Simulation summary

[HSEsol] MgRh2In (space group #225): mean atomic volume = 15.1 Å³ per atom
[PBEsol+D3(BJ)] Ba2CdSb2 (space group #36): mean atomic volume = 34.7 Å³ per atom
[PET-MAD-S 1.6 (machine-learned potential)] Cs2Mg2PBi (space group P4mm): mean atomic volume = 33.2 Å³ per atom
[DFT-HSE06] RbCdYBr3Cl3 (space group #1): mean atomic volume = 36.0 Å³ per atom
[HSE06+D3(BJ)] Ga2TeS (space group R3m): mean atomic volume = 24.7 Å³ per atom
[MACE-MPA-0 (machine-learned potential)] MoFe3Si2 (space group P4/mmm), +0.8% uniaxial strain along [001]: mean atomic volume = 11.0 Å³ per atom
[DFT-r2SCAN] La6Cu3Ni (space group #38): mean atomic volume = 26.8 Å³ per atom
[WC] MgTlBi (space group #216): mean atomic volume = 30.1 Å³ per atom
[DFT-HSE06] La6LuScO2 (space group #225), -0.5% (001) biaxial strain: mean atomic volume = 27.2 Å³ per atom
[optB88-vdW] YTaAs (space group #139): mean atomic volume = 20.5 Å³ per atom
[DFT-r2SCAN] Hf2ZrIn (space group #123): mean atomic volume = 22.4 Å³ per atom
[DFT-HSE06] WMoPt4 (space group P4/mmm), +1.6% uniaxial strain along [001]: mean atomic volume = 15.2 Å³ per atom